Simulation summary

| crystal | symmetry | case | method | remark | result |
|---|---|---|---|---|---|
| monoclinic InPS | C2/m | - | HSEsol | - | computed lowest direct bandgap 1.706 eV |
| trigonal VZr3S7Se | P3m1 | - | rVV10 | - | maximum atom-resolved spin moment 1.154 Bohr magnetons |
| monoclinic Na2ScSbSe2S2 | P2/m | - | hybrid DFT (HSE06) | - | formation enthalpy -1.2 eV/atom |
| C6H9TlF3NO | P21/c | - | DFT-LDA | doubtful | direction-averaged hole mass mh (harmonic mean) 6.625 m0 |
| ScPtCuGa | F-43m | - | r²SCAN+D3(BJ)-ATM | - | volume 15 Å³/atom |
| hexagonal Ru7Mo3 | P-6m2 | at the lattice parameters of Ru7Co3 | DFT (PBEsol) | - | average nearest-neighbor distance 2.549 Å; average Mo-site bond length (12 nearest neighbors) 2.616 Å |
| trigonal HfSn4Se7Te3 | P3m1 | - | hybrid DFT (HSE06) | - | computed band-gap energy 0.0 eV |
| MnTe | I4/m | - | DFT (r2SCAN) | - | magnetization M 2.3 μ_B/atom |